Computed values

Within DFT (r2SCAN), tetragonal ordered ZnSe0.25Te0.75 in I-42m, no. 121 is found to have a hole mass (harmonic mean over directions) of 0.239 m_e.